formula; system; theory; remark; infrared intensity per cell for polarization perpendicular to the surface [km/mol]
amorphous SiO2 with 4.1 OH per nm²; "band of the symmetric Si-O stretch of O bonded to C and Si (mixed with the skeletal bend at Si bonded to C and three O; Si-C stretch of CH2 bonded to C and Si; one mode per cell) at the reacting site after the step O-H* + Si(nPr)(OMe)3 → O-Si(nPr)(OMe)2* + MeOH, 1.5 nm² cell"; r2SCAN+rVV10; "not checked against measurements; one small patch, and a learned potential made the glass; the product may have lower forms"; 56